Simulation summary

According to optB88-vdW, cubic Cu<sub>3</sub>SbS<sub>4</sub> in P-43m, no. 215 has a theoretical energy gap of 0.00 eV. As measured, Cu3SbS4 (famatinite, I-42m) has a band gap of 0.74 eV (298 K).